Simulation summary

* amorphous Ge14Te73Se13: r²SCAN+rVV10 (remark: a learned potential made the glass; this method failed its lab check; its conductivities tend to be low) Allen–Feldman κ at 100 K 0.124 W/m-K, Allen–Feldman κ at 150 K 0.128 W/m-K, Allen–Feldman κ at 200 K 0.129 W/m-K, Allen–Feldman κ at 250 K 0.130 W/m-K, Allen–Feldman κ at 400 K 0.131 W/m-K, Allen–Feldman κ at 500 K 0.131 W/m-K
* amorphous In40Ga32Zn28 oxide: r²SCAN+rVV10 (remark: a learned potential made the glass; this method failed its lab check; its conductivities tend to be low) Allen–Feldman κ at 600 K 0.902 W/m-K
* non-crystalline Ge₀.₄Te₀.₃₉As₀.₂₁: r²SCAN+rVV10 (remark: a learned potential made the glass; this method failed its lab check; its conductivities tend to be low) Allen–Feldman κ at 100 K 0.152 W/m-K, Allen–Feldman κ at 150 K 0.160 W/m-K, Allen–Feldman κ at 200 K 0.163 W/m-K, Allen–Feldman κ at 250 K 0.165 W/m-K, Allen–Feldman κ at 400 K 0.167 W/m-K, Allen–Feldman κ at 500 K 0.167 W/m-K
* non-crystalline Si₀.₆₈Ca₀.₃₂O₁.₆₈: r²SCAN+rVV10 (remark: a learned potential made the glass; this method failed its lab check; its conductivities tend to be low) Allen–Feldman κ at 100 K 0.447 W/m-K, Allen–Feldman κ at 150 K 0.602 W/m-K, Allen–Feldman κ at 200 K 0.704 W/m-K, Allen–Feldman κ at 250 K 0.775 W/m-K, Allen–Feldman κ at 400 K 0.899 W/m-K, Allen–Feldman κ at 500 K 0.943 W/m-K
* non-crystalline Al₀.₆₅Hf₀.₃₅O₁.₆₈: r²SCAN+rVV10 (remark: a learned potential made the glass; this method failed its lab check; its conductivities tend to be low) Allen–Feldman κ at 600 K 1.22 W/m-K
* non-crystalline Zn₀.₃₆In₀.₂₄Sn₀.₂₂Mg₀.₁₈O₁.₃₄: r²SCAN+rVV10 (remark: a learned potential made the glass; this method failed its lab check; its conductivities tend to be low) Allen–Feldman κ at 600 K 0.889 W/m-K
* non-crystalline SiNH (atomic ratio Si:N:H = 69:16:15, ρ = 2.211 g/cm³): r²SCAN+rVV10 (remark: a learned potential made the glass; this method failed its lab check; its conductivities tend to be low) Allen–Feldman κ at 100 K 0.370 W/m-K, Allen–Feldman κ at 150 K 0.494 W/m-K, Allen–Feldman κ at 200 K 0.567 W/m-K, Allen–Feldman κ at 250 K 0.611 W/m-K, Allen–Feldman κ at 400 K 0.672 W/m-K, Allen–Feldman κ at 500 K 0.689 W/m-K
* amorphous La95Sc5 oxynitride with 19% N: r²SCAN+rVV10 (remark: a learned potential made the glass; this method failed its lab check; its conductivities tend to be low) Allen–Feldman κ at 600 K 0.754 W/m-K
* non-crystalline Se₀.₆₇Te₀.₁₂Sb₀.₁₁Ge₀.₁: r²SCAN+rVV10 (remark: a learned potential made the glass; this method failed its lab check; its conductivities tend to be low) Allen–Feldman κ at 100 K 0.128 W/m-K, Allen–Feldman κ at 150 K 0.134 W/m-K, Allen–Feldman κ at 200 K 0.137 W/m-K, Allen–Feldman κ at 250 K 0.138 W/m-K, Allen–Feldman κ at 400 K 0.139 W/m-K, Allen–Feldman κ at 500 K 0.139 W/m-K
* non-crystalline Se₀.₅Si₀.₂S₀.₁₆Ge₀.₁₄: r²SCAN+rVV10 (remark: a learned potential made the glass; this method failed its lab check; its conductivities tend to be low) Allen–Feldman κ at 100 K 0.127 W/m-K, Allen–Feldman κ at 150 K 0.138 W/m-K, Allen–Feldman κ at 200 K 0.144 W/m-K, Allen–Feldman κ at 250 K 0.148 W/m-K, Allen–Feldman κ at 400 K 0.152 W/m-K, Allen–Feldman κ at 500 K 0.153 W/m-K
* amorphous Sn42Mg30Zr20Zn8 oxide: r²SCAN+rVV10 (remark: a learned potential made the glass; this method failed its lab check; its conductivities tend to be low) Allen–Feldman κ at 600 K 1.03 W/m-K
* non-crystalline Te₀.₇₂Ge₀.₁₉S₀.₀₉: r²SCAN+rVV10 (remark: a learned potential made the glass; this method failed its lab check; its conductivities tend to be low) Allen–Feldman κ at 100 K 0.117 W/m-K, Allen–Feldman κ at 150 K 0.121 W/m-K, Allen–Feldman κ at 200 K 0.122 W/m-K, Allen–Feldman κ at 250 K 0.123 W/m-K, Allen–Feldman κ at 400 K 0.124 W/m-K, Allen–Feldman κ at 500 K 0.124 W/m-K
* non-crystalline Hf₀.₃₉Al₀.₃₂Zr₀.₂₉O₁.₈₄: r²SCAN+rVV10 (remark: a learned potential made the glass; this method failed its lab check; its conductivities tend to be low) Allen–Feldman κ at 100 K 0.406 W/m-K, Allen–Feldman κ at 150 K 0.593 W/m-K, Allen–Feldman κ at 200 K 0.739 W/m-K, Allen–Feldman κ at 250 K 0.847 W/m-K, Allen–Feldman κ at 400 K 1.03 W/m-K, Allen–Feldman κ at 500 K 1.08 W/m-K
* non-crystalline aluminum silicon oxynitride (Al₀.₇₆Si₀.₂₄O₀.₈₆₁N₀.₅₀₆): r²SCAN+rVV10 (remark: a learned potential made the glass; this method failed its lab check; its conductivities tend to be low) Allen–Feldman κ at 100 K 0.542 W/m-K, Allen–Feldman κ at 150 K 0.868 W/m-K, Allen–Feldman κ at 200 K 1.12 W/m-K, Allen–Feldman κ at 250 K 1.30 W/m-K, Allen–Feldman κ at 400 K 1.62 W/m-K, Allen–Feldman κ at 500 K 1.72 W/m-K
* non-crystalline Ti₀.₈₈Sr₀.₁₂O₁.₈₈: r²SCAN+rVV10 (remark: a learned potential made the glass; this method failed its lab check; its conductivities tend to be low) Allen–Feldman κ at 100 K 0.503 W/m-K, Allen–Feldman κ at 150 K 0.734 W/m-K, Allen–Feldman κ at 200 K 0.903 W/m-K, Allen–Feldman κ at 250 K 1.02 W/m-K, Allen–Feldman κ at 400 K 1.22 W/m-K, Allen–Feldman κ at 500 K 1.28 W/m-K
* non-crystalline Bi₀.₆₆Nb₀.₃₄O₁.₈₄: r²SCAN+rVV10 (remark: a learned potential made the glass; this method failed its lab check; its conductivities tend to be low) Allen–Feldman κ at 100 K 0.300 W/m-K, Allen–Feldman κ at 150 K 0.398 W/m-K, Allen–Feldman κ at 200 K 0.471 W/m-K, Allen–Feldman κ at 250 K 0.523 W/m-K, Allen–Feldman κ at 400 K 0.607 W/m-K, Allen–Feldman κ at 500 K 0.633 W/m-K
* non-crystalline Hf₀.₃₆Al₀.₃₃Si₀.₃₁O₁.₈₄: r²SCAN+rVV10 (remark: a learned potential made the glass; this method failed its lab check; its conductivities tend to be low) Allen–Feldman κ at 600 K 0.905 W/m-K
* non-crystalline Si₃N₂ (ρ = 2.467 g/cm³): r²SCAN+rVV10 (remark: a learned potential made the glass; this method failed its lab check; its conductivities tend to be low) Allen–Feldman κ at 100 K 0.425 W/m-K, Allen–Feldman κ at 150 K 0.626 W/m-K, Allen–Feldman κ at 200 K 0.760 W/m-K, Allen–Feldman κ at 250 K 0.850 W/m-K, Allen–Feldman κ at 400 K 0.989 W/m-K, Allen–Feldman κ at 500 K 1.03 W/m-K
* amorphous Hf73Nb17La10 oxide: r²SCAN+rVV10 (remark: a learned potential made the glass; this method failed its lab check; its conductivities tend to be low) Allen–Feldman κ at 100 K 0.406 W/m-K, Allen–Feldman κ at 150 K 0.555 W/m-K, Allen–Feldman κ at 200 K 0.667 W/m-K, Allen–Feldman κ at 250 K 0.749 W/m-K, Allen–Feldman κ at 400 K 0.881 W/m-K, Allen–Feldman κ at 500 K 0.923 W/m-K
* amorphous Ag5Se70Te25: r²SCAN+rVV10 (remark: a learned potential made the glass; this method failed its lab check; its conductivities tend to be low) Allen–Feldman κ at 600 K 0.141 W/m-K
* amorphous Ti80Nb20 oxide: r²SCAN+rVV10 (remark: a learned potential made the glass; this method failed its lab check; its conductivities tend to be low) Allen–Feldman κ at 600 K 1.35 W/m-K
* amorphous Hf56La37Si7 oxide: r²SCAN+rVV10 (remark: a learned potential made the glass; this method failed its lab check; its conductivities tend to be low) Allen–Feldman κ at 100 K 0.393 W/m-K, Allen–Feldman κ at 150 K 0.525 W/m-K, Allen–Feldman κ at 200 K 0.620 W/m-K, Allen–Feldman κ at 250 K 0.686 W/m-K, Allen–Feldman κ at 400 K 0.787 W/m-K, Allen–Feldman κ at 500 K 0.817 W/m-K
* non-crystalline Si-N-C (36 at.% N and 5 at.% C, balance Si, ρ = 2.618 g/cm³): r²SCAN+rVV10 (remark: a learned potential made the glass; this method failed its lab check; its conductivities tend to be low) Allen–Feldman κ at 600 K 1.12 W/m-K
* non-crystalline SiNH (atomic ratio Si:N:H = 43:31:26, ρ = 1.986 g/cm³): r²SCAN+rVV10 (remark: a learned potential made the glass; this method failed its lab check; its conductivities tend to be low) Allen–Feldman κ at 600 K 0.722 W/m-K